DFT results

interstitial H near Si3N4 on polar Al0.25Ga0.75N faces, 5.8 Å into the Al0.25Ga0.75N from interface 2, the N face, (000-1), of Al0.25Ga0.75N against Si3N4, bonded to 1 N at charge +1, bonded to 3 Al at charge -1 | HISS (remark: one site in one model; its depth differs with its charge; the same calculation in HSE06 missed its lab check) | transition level above valence band of Al0.25Ga0.75N (+1/-1): 3.75 eV